{"compound": "SiMe3(NEt2) adsorbed on hydroxylated α-Al2O3(0001), with 15.3 bridging OH per nm²", "system": "coverage 0.73 per nm², intact", "method": "rev-vdW-DF2//r2SCAN+rVV10", "remark": "not checked against measurements", "binding energy to the surface (negative if bound) [eV]": -0.71}
{"compound": "oxygen vacancy in amorphous Ga–Zn–O (Ga:Zn = 1:1)", "system": "162-atom sample no. 3, Fermi level at the conduction band minimum, against ½O2", "method": "r²SCAN", "remark": "a learned potential made the glass; not checked against measurements", "minimum formation energy among the sites for charge +2 [eV]": 2.88, "minimum formation energy among the sites for charge 0 [eV]": 3.08}
{"compound": "amorphous SiO₂ with 4.1 OH groups/nm²", "system": "N atom (in C4H13N2Si; bonded to 2 C and Si; accepting an H bond from O) of the adsorbed product of the step O-H* + SiH(NMe2)3 → O-SiH(NMe2)2* + HNMe2, coverage 0.69 per nm²", "method": "r2SCAN ΔSCF on r2SCAN+rVV10 geometries", "remark": "not checked against measurements; one small patch, and a learned potential made the glass; the surface is metastable, as it has a lower form; the product may have lower forms", "N 1s XPS chemical shift vs. gas-phase SiH[N(CH3)2]3 (N bonded to 2 C and Si) [eV]": 0.87, "N 1s core-electron binding-energy shift excluding final-state relaxation, relative to N coordinated by 2 C and Si in gas-phase SiH(NMe₂)₃ [eV]": 1.52, "final-state (screening) part of the N 1s shift (relative to N bonded to 2 C and Si in gaseous SiH(NMe2)3) [eV]": -0.65}
{"compound": "amorphous phosphosilicate with a 1:8 phosphorus-to-silicon atom ratio (represented by Si₃₂P₄O₇₄)", "system": "reaction Si-O + HBr → Si-Br + H-O of one molecule with one Si-O bond, at one 1.63 Å bond picked for a low transition state, with the attacked Si bonded to 4 O, and the leaving O to 2 Si at an angle of 126° to the bond", "method": "r2SCAN+rVV10", "remark": "not checked against measurements; the glass is a bond-switching model", "insertion energy of the intact molecule from the gas phase to a site beside the bond in the empty glass [eV]": -0.38}
{"compound": "aqueous cleavage of the Si-O bond of SiF3-OGe(OH)3 (a cluster model of SiGe's oxide) by water (helped by H3PO4)", "system": "3 further explicit waters, etchant at 1 mol/L, an alternative to the lowest path found, associative path", "method": "r2SCAN-D4/SMD//B3LYP-D4", "remark": "this method missed its lab check", "largest free energy barrier at 25 °C measured from the reactants or any preceding minimum [kJ mol⁻¹]": 41.5}
{"compound": "*CH₃CH → *CH₃C + *H over Mo(110)", "method": "optB88-vdW//rev-vdW-DF2", "remark": "the same calculation in rev-vdW-DF2 missed its lab check", "activation energy (E_a) relative to the adsorbed reactant state [eV]": 0.20}
{"compound": "Ru", "space_group": "P6₃/mmc, hexagonal", "system": "freestanding 1.71-nm-thick (0001)-oriented thin film, 8 atomic layers, with 7.9 F atoms/nm² adsorbed in an ordered layer on the top face, 300 K, current along [11-20]", "method": "r²SCAN", "remark": "not checked against measurements", "ballistic conductance divided by width (G_b/W) [G₀/nm]": 28.6, "Sharvin conductance per unit area [×10¹⁵ S/m²]": 1.30, "Sharvin conductance per unit area relative to the bulk value": 0.890, "(σ/τ)/(σ/τ)_bulk at equal constant τ": 0.677, "ballistic conductance normalised by that of the bare film for the same transport direction": 0.858}
{"compound": "bare rutile TiO2(110)", "system": "ordered monolayer of the phosphonic acid C8H19O3P (R-PO(OH)2 → RPO3H* + H*, R = octyl, H* on a surface anion)", "method": "BEEF-vdW on rev-vdW-DF2 geometries", "remark": "this kind of calculation missed its lab check; sensitive to the slab's thickness; at one density or more, not every molecule is bonded to the surface; at one density or more, protons moved, so the layer isn't quite the equation's product", "most favourable monolayer density in terms of energy per molecule (of 2.61, 3.49 and 5.23) [molecules/nm²]": 2.61}
{"compound": "Br adsorbed on clean Cu(111), coverage 6.1 nm⁻²", "system": "removal of one surface atom as CuBr(g), 0.66 nm² cell", "method": "rev-vdW-DF2//r2SCAN+rVV10", "remark": "not checked against measurements; an upper bound", "removal energy of the most easily removed site found, with surface species providing any ligands [eV]": 3.93}
{"compound": "alpha-GaN", "system": "Sb atom occupying a N lattice site, charge +1, spin 1/2, about C1 symmetry, nucleus: N with 4 Ga at 1.91 to 1.98 Å, 3.26 Å from the atom with the most spin", "method": "HSE06", "p-orbital spin population in the atom's PAW sphere [electrons]": 0.062}
{"compound": "oxygen vacancy in amorphous Ga–Zn–O (Ga:Zn = 5:1)", "system": "174-atom sample no. 5", "method": "HSE06", "remark": "a learned potential made the glass; not checked against measurements; the RPA puts such levels lower in energy", "(+2/0) charge transition level below the conduction band minimum, between the most stable site of each charge state [eV]": 0.43}
{"compound": "zinc blende GaSb", "space_group": "F4̄3m, cubic", "system": "P atom occupying a Ga lattice site", "method": "r2SCAN+rVV10 with HSE06 band edges", "remark": "an unsure finite-size correction; unreliable, as a larger cell changes the relaxation energy greatly", "Franck-Condon shift d_FC for capture of a hole by a center of charge 0 [eV]": 0.13, "average phonon energy for hole capture in charge state 0 [meV]": 19}
{"compound": "MgO", "space_group": "Fm3̄m, cubic", "system": "N atom occupying an O lattice site, charge -1", "method": "HSE06", "isotropic on-site force constant of N [eV/Å²]": 19.8}
{"compound": "gas-phase reaction SiH2(NEt2)2 + H2O → SiH2(NEt2)(OH) + HNEt2", "method": "transition-state theory on r2SCAN-D4//PBE0-D3(BJ)", "remark": "not checked against measurements; the barrier from the reactants' complex may be much higher", "log10 of the reaction frequency per molecule (s⁻¹) in 100 Pa of co-reactant at 200 °C": -4.4, "log10 of the reaction frequency per molecule (s⁻¹) in 100 Pa of co-reactant at 300 °C": -3.4, "log10 of the reaction frequency per molecule (s⁻¹) in 100 Pa of co-reactant at 400 °C": -2.6}
{"compound": "MoSi2", "space_group": "I4/mmm", "system": "Si on Mo's site", "method": "RPBE + defect scattering theory", "remark": "not checked against measurements; only the initial slope, as a whole at.% may add far less; may not be converged with the cell's size", "Δρ_0,avg/c in the dilute limit [μΩ cm per at.%]": 276}
{"compound": "low-density amorphous InGaZnO₄ (4.75 g/cm³)", "system": "O atom (bonded to 1 Ga and 2 Zn at 1.81 to 1.93 Å), defect-free, quenched sample 8", "method": "HSE06 on r2SCAN geometries", "remark": "such values missed their lab check; a learned potential made the glass", "¹⁷O NMR quadrupolar coupling parameter C_Q [MHz]": 5.38}
{"compound": "HCl adsorbed on Ir(111) precovered with 5.8 CO per nm²", "system": "1.03 nm² cell", "method": "r2SCAN+rVV10//rev-vdW-DF2", "remark": "the same calculation in rev-vdW-DF2 missed its lab check on clean surfaces; it binds differently on the clean surface", "shift in adsorption energy vs. the clean surface (positive if weaker) [eV]": 0.04}
{"compound": "CoCl₂(101̄4) with an extra CoCl₂ formula unit", "system": "reaction Co* + 2 Cl* + 2 H(Me2amd)(g) → Co(Me2amd)2(g) + 2 HCl(g) (Me2amd = N,N'-dimethylacetamidinate) at the added Co atom (originally bonded to 4 Cl), 1.49 nm² cell", "method": "RPBE//r2SCAN+rVV10", "remark": "r2SCAN+rVV10 missed its lab check on which materials etch; another spin state is close in energy; its electronic state is in doubt", "overall reaction energy per atom removed [eV]": 1.02}
{"compound": "the gas-phase dissociative electron attachment e⁻ + BBr3(OMe2) → BBr2(OMe2) + Br⁻", "method": "CCSD(T)//ωB97X-D3(BJ)", "remark": "not checked against measurements", "reaction threshold energy from thermochemistry at 0 K [eV]": 0.79}
{"compound": "YGe₃", "space_group": "Cmcm, orthorhombic", "system": "r2SCAN structure, axes c < a < b", "method": "r2SCAN with spin–orbit coupling", "ballistic-limit conductance per cross-sectional area, current crossing the (111) plane [×10¹⁵ S/m²]": 0.519}
{"compound": "rutile (001) TiO₂/HfO₂ SL", "system": "2 and 1 cation planes in turn, stress-free, space group P21/c, the ideal rutile cell's axes a ≤ b", "method": "PBEsol on r2SCAN+rVV10 geometries", "remark": "not checked against measurements; the rutile cell can't hold a distortion that may lower it; functionals give different space groups", "a-axis Born effective charge averaged over the O atoms [e]": -2.97, "average O Born charge Z* parallel to b [e]": -3.00, "mean Z*_cc(O) [e]": -3.53}
{"compound": "the gas-phase dissociative electron attachment e⁻ + InMe(OtBu) → In(OtBu)⁻ + CH3", "method": "B2GP-PLYP-D3(BJ)//ωB97X-D3(BJ)", "remark": "not checked against measurements", "reaction threshold energy from thermochemistry at 0 K [eV]": 0.44}
{"compound": "Al2O3 on Ga-terminated GaAs(001)", "system": "O atom (bonded to 3 Al at 1.75 to 1.87 Å; 1.9 Å into the amorphous Al2O3 from the interface) in a stack", "method": "HSE06 ΔSCF", "remark": "atoms' shifts narrowly missed their lab check; one small model of the interface", "O 1s binding energy shift relative to the average inside the amorphous Al₂O₃ [eV]": 0.43}
{"compound": "2H-WSe2 (P63/mmc) with P on 1.56% of the Se sites (5.0×10²⁰ cm⁻³)", "system": "bulk layered crystal, periodic array of neutral dopants, at the undoped r2SCAN+rVV10 lattice, no spin-orbit coupling", "method": "r2SCAN on r2SCAN+rVV10 geometries", "remark": "not checked against measurements; the sampled k-points may miss some valleys", "energy difference between the valence band edge and the Fermi level (E_v − E_F) [eV]": 0.232, "E_C − E_F [eV]": 1.309}